We ran LC-ωPBE on Ir3RhP8 [P1] (remark: doubtful: it includes the strain energy of another functional's geometry) and found that its E_mix (ref. RhP2 and IrP2, both P21/c) is -0.174 meV atom⁻¹.